Simulation summary

a free-standing (112) film of 12 cation layers cut from tetragonal (P42/nmc) HfO2, indexed on a 3.6 × 3.6 × 5.2 Å cell, bare, held to its symmetry / PBEsol on r²SCAN+rVV10 geometries (remark: not checked against measurements; keeps its phase only while its symmetry is held) / surface energy (mean of both faces): 1.71 J/m² / energy relative to the bulk monoclinic (P21/c) phase: 458.1 meV per cation / magnitude of the difference between its faces' vacuum levels: 0.00 eV
non-crystalline In-Ga oxide of metal composition In:Ga = 3:1, In atom (neighbours O at 2.11, 2.14, 2.14, 2.23 and 2.25 Å; nearest metal In at 2.96 Å; 3.76 Å from the defect) at an O vacancy (charge +2; the missing O was bonded to 4 In and 1 Ga; nearest metals Ga at 2.2 Å, In at 2.2 Å, In at 2.4 Å, In at 2.5 Å and In at 2.6 Å) / HSE06 ΔSCF on r²SCAN geometries (remark: not checked against measurements; a learned potential made the glass; includes a lasting rearrangement of the glass; without the cell's charged background, about 0.2 eV higher per unit of positive charge) / core-level In 3d binding-energy shift (relative to its element's mean in the defect-free film): 0.47 eV
SiO2 (amorphous, dried, strained and exposed Si, free OH: 1.4/nm²), Cl atom (bonded to Hf; one of 4 alike) of intact adsorbed HfCl4, adsorbate coverage of 0.69 per nm² / HSE06 ΔSCF on r²SCAN+rVV10 geometries (remark: its lab check passed, but had no case like this; one small patch, and a learned potential made the glass; the surface is metastable, as it has a lower form; at best metastable, as a reacted form is lower) / core-level Cl 2p3/2 binding energy (from the vacuum level of the adsorbate-free surface, calibrated to one measured line): 204.99 eV
Si27C18O45H54 supercell representing low-k OSG (SiCOH) with 2 terminal methyls per 3 Si, reaction Si-O + H2S → Si-SH + H-O of one molecule with one Si-O bond, attack at Si bearing 3 O and 1 C, leaving O attached to 2 Si with a bond angle of 134°, at one 1.64 Å bond selected for a low-energy product / rev-vdW-DF2 on r²SCAN+rVV10 geometries (remark: the same calculation in r2SCAN+rVV10 missed its lab check on reaction energies; the glass is a bond-switching model; includes a lasting rearrangement of the glass) / reaction energy (from the free gas and the empty glass, negative if favourable): 0.17 eV
amorphous phase of In-Ga-Zn-O with 2:2:1 cation stoichiometry, O atom (bonded to 1 In, 1 Ga and 1 Zn; to 1 In, 1 Ga and 2 Zn without the defect; 3.99 Å from the defect) at interstitial H (charge +1; as a hydroxyl; nearest metals In at 2.4 Å, In at 2.6 Å, Ga at 2.7 Å, In at 3.1 Å and In at 3.3 Å) / r²SCAN (remark: such values missed their lab check; a learned potential made the glass; includes a lasting rearrangement of the glass) / quadrupole coupling C_Q of ¹⁷O: 3.36 MHz / field-gradient asymmetry η: 0.79
wurtzite beryllium monoxide (P6_3mc, no. 186), Ru incorporated on the Be sublattice / DD-RSH-CAM (remark: less sure for a partly filled d or f shell; the host's gap may be too wide) / transition level above valence band (+2/+1): 3.54 eV / transition level below conduction band (+2/+1): 8.14 eV / transition level above valence band (+1/0): 4.98 eV / transition level below conduction band (+1/0): 6.69 eV / transition level above valence band (0/-1): 6.81 eV / transition level below conduction band (0/-1): 4.86 eV
gas-phase dissociative electron attachment e⁻ + Hf(NMe2)3(OEt) → Hf(NMe2)3 + OEt⁻ / PBE0-D3(BJ)//ωB97X-D3(BJ) (remark: not checked against measurements) / thermochemical threshold energy at 0 K: 3.58 eV
amorphous phase of In-Ga-Zn-O with 5:1:6 cation stoichiometry, O atom (bonded to 3 In and 1 Zn; 3.33 Å from the defect) at an O vacancy (charge 0; the missing O was bonded to 1 In, 1 Ga and 1 Zn; nearest metals Zn at 1.5 Å, Ga at 1.7 Å, In at 2.7 Å, Zn at 3.2 Å and Zn at 3.4 Å) / r²SCAN (remark: such values missed their lab check; a learned potential made the glass; it may ionize in a larger cell) / quadrupole coupling C_Q of ¹⁷O: 1.97 MHz / field-gradient asymmetry η: 0.86
N_Se + V_Se pair on opposite faces of a free-standing 2H-WSe2 monolayer / r²SCAN+rVV10 (remark: not checked against measurements) / formation energy when neutral (from N2 gas and solid Se): 3.38 eV
clean Mo(110), H2 adsorbed on a full inhibitor layer of benzenethiol (bound by PhSH → C6H5* + S* + ½ H2; 2.0 per nm²), 1.54 nm² supercell, gas pressure 10 Pa / transition-state theory on r²SCAN+rVV10 (remark: this method missed its lab check on layers' densities and losses) / log10 of the equilibrium fractional coverage by the intact molecule, ignoring reactions (250 °C): -7.6
gas-phase reaction IrCp(CO)(PMe3) → IrCp(PMe3) + CO / ωB97M-V//PBE0-D3(BJ) (remark: not checked against measurements) / bond dissociation enthalpy at 298 K: 287.5 kJ/mol / Gibbs energy of reaction at 298 K and 1 bar: 238 kJ/mol / Gibbs energy of reaction at 500 K and 1 bar: 204 kJ/mol / Gibbs energy of reaction at 700 K and 1 bar: 170 kJ/mol
O at the Cu(111)/β-Si3N4(0001) coincidence interface, one impurity atom per 0.50 nm², near-coincidence match of 9:1 surface cells, in-plane rotation 0°, misfit accommodated by straining Si3N4 -0.3% and -0.3% / r²SCAN (remark: not checked against measurements; an idealized interface, with no sites tried inside the Si3N4; the conductor would break within itself first; the fracture surfaces are metastable) / free-surface segregation energy from an interstitial site in bulk Cu (negative if bound) (solute on the Cu fracture surface): -2.56 eV
InGaZnO4 (amorphous, quench rate = 270 K/ps), Zn atom (bonded to 3 O and 1 H; to 4 O without the defect; 1.72 Å from the defect) at an O vacancy holding one H (charge -1; as H on metal; the missing O was bonded to 2 In and 2 Zn; nearest metals Zn at 1.7 Å, Zn at 1.9 Å, In at 2.7 Å, In at 2.7 Å and Ga at 3.2 Å) / HSE06 on r²SCAN geometries (remark: such values missed their lab check; a learned potential made the glass; metals trap two of the electrons, and in HSE06 such forms are almost never as stable as charge +1; includes a lasting rearrangement of the glass) / quadrupole coupling C_Q of ⁶⁷Zn: 28.6 MHz
aqueous [CoI(H2O)5]⁺, octahedral, quartet / B3LYP-D4/C-PCM with no outer waters / highest harmonic wavenumber: 3827 cm-1
amorphous phase of In-Ga-Zn-O with 1:4:1 cation stoichiometry, In atom (neighbours O at 2.08, 2.13, 2.15, 2.25 and 2.27 Å; nearest metal Ga at 2.85 Å; 2.31 Å from the defect) at an O vacancy (charge +1; the missing O was bonded to 1 In, 2 Ga and 1 Zn; nearest metals Ga at 1.8 Å, In at 2.3 Å, Zn at 2.7 Å, Ga at 2.8 Å and Zn at 3.2 Å) / LAK on r²SCAN geometries (remark: a learned potential made the glass; this form is never the stable one in HSE06) / net s spin on the atom (in its PAW sphere): 0.032 electrons / net p spin on the atom (in its PAW sphere): 0.028 electrons / net d spin on the atom (in its PAW sphere): 0.009 electrons
excess Y atom in non-crystalline InGaZnO4, q = +3, cell-to-cell mean / PBEsol on r²SCAN geometries (remark: not checked against measurements; a learned potential made the glass) / barrier to migrate 10 Å from its lowest site: 3.36 eV